Computed values

## cubic Ba2AgTeO6 (space group No. 225)
r2SCAN results
saturation magnetic polarisation J_s: 0.021 T
spin polarization at the Fermi level: -11 %

## trigonal BaCaCdCl6 (space group No. 163)
r2SCAN+SOC results
VB spin splitting: 0.00 meV
linear spin-splitting coefficient for holes: 0.00 eV Å
spin-orbit-induced spin splitting in the conduction band: 0.00 meV
SOC-induced spin-splitting parameter α (conduction band): 0.00 eV Å

## trigonal K3As2Br6Cl3 (space group No. 164)
r2SCAN+rVV10 results
ab-plane hole mass: 2.0 m₀
m_h* (∥ c): 0.51 m₀

## tetragonal TaNb4C4 (space group No. 87)
r2SCAN results
interband imaginary permittivity ε″ at 0.5 eV: 71
interband imaginary permittivity ε″ at 0.75 eV: 41
interband imaginary permittivity ε″ at 1 eV: 35
interband imaginary permittivity ε″ at 1.25 eV: 29
interband imaginary permittivity ε″ at 1.5 eV: 30
interband imaginary permittivity ε″ at 2 eV: 25

## orthorhombic Ti5V5Si6 (space group No. 38)
r2SCAN results
resistivity × MFP, worst axis: 58.6 ×10⁻¹⁶ Ω m²

## TaNi6Sn (space group P4/mmm)
r2SCAN results
volume per atom: 12.3 A^3/atom

## tetragonal TaCuGe2 (space group No. 129)
r2SCAN results
elastic constant C11: 259 GPa
elastic constant C12: 129 GPa
elastic constant C13: 113 GPa
elastic constant C33: 223 GPa
elastic constant C44: 89.1 GPa
elastic constant C66: 114 GPa

## CaV3Sb4 (space group Fmmm)
r2SCAN results
maximum sphere-projected spin moment: 1.75 μB

## hexagonal ZrRhPt (space group No. 194)
r2SCAN results
ratio of absorption cross-section to particle volume for a small sphere suspended in water at wavelengths of 400 to 700 nm: 9.3 μm²/μm³
ratio of absorption cross-section to particle volume for a small sphere suspended in water at wavelengths of 700 to 1350 nm: 4.6 μm²/μm³

## rhombohedral AgMgF3 (space group No. 148)
r2SCAN results
ΔE_f: -2.73 eV per atom

## orthorhombic YPt4 (space group No. 74)
r2SCAN results
remark: metallic, and in good metals electrons carry most of the heat
bulk-to-shear modulus ratio: 3.57
speed of longitudinal sound waves: 3.94 km/s
shear-wave speed c_s: 1.78 km/s
Debye velocity: 2.01 km/s
Debye temperature (Θ_D): 232 K
minimum phonon thermal conductivity: 0.63 W/m·K

## triclinic YPd7Au4 (space group No. 2)
r2SCAN results
resistivity × MFP, worst axis: 24.4 ×10⁻¹⁶ Ω m²

## trigonal LaUMoO6 (space group No. 163)
r2SCAN+U results
U–O nearest-neighbor distance: 2.09 angstrom
Mo–O nearest-neighbor distance: 2.12 angstrom
La–O nearest-neighbor distance: 2.45 angstrom

## trigonal AgNbTeO6 (space group No. 163)
r2SCAN results
bulk elastic modulus: 80 GPa

## monoclinic La6Ge2SbSe3 (space group No. 12)
r2SCAN+rVV10 results
optical reflectivity R at 450 nm: 34 %
optical reflectivity R at 550 nm: 31 %
optical reflectivity R at 633 nm: 31 %
optical reflectivity R at 650 nm: 31 %

## cubic Pd3Ga7 (space group No. 229)
r2SCAN results
ΔE_f: -0.42 eV per atom